Computed values

[TASK] SiO2/Si(111), Si dangling bond (backed by three Si, a centre of the Pb family) near the interface, depth in Si = 0.9 Å, relative to interface 2 (remark: one site in one model; shallow levels aren't counted): charge state of lowest formation energy with E_F at the silicon valence band edge = 0.00 e, q at E_F = E_CBM of Si = -1 e